ScYK₂O₄ (No. 12), window: 50 140 by r2SCAN meta-GGA → frequency of the strongest IR mode between 50 and 140 cm⁻¹ 117 cm^-1, I_IR of the most intense line in the range 50–140 cm⁻¹ 4 km/mol per formula unit, integrated infrared intensity per unit volume over the 50–140 cm⁻¹ region 0.06 km/mol per Å³, IR intensity ratio I_max(50–140 cm⁻¹)/I_total(full spectrum) 0.0 %, maximum zone-center phonon frequency without the nonanalytic correction 523 cm^-1